At the r²SCAN0 level, Sr₇AgZr₈(BO₃)₁₆ (space group P1̄) shows a volume per atom of 12 Å³ per atom.
According to r2SCAN, Rh₂Cu (space group P3̄m1) has a volume per atom of 13 Å³ per atom.
At the r2SCAN level, a (1 1 0)-oriented surface of Zr₁₃Zn₂ (space group P1̄) shows a surface energy of 1.7 J/m2.
According to r²SCAN+rVV10, a (112̄1)-oriented surface of In₂BiSe (space group P3̄m1) has an electron work function of 4.4 eV.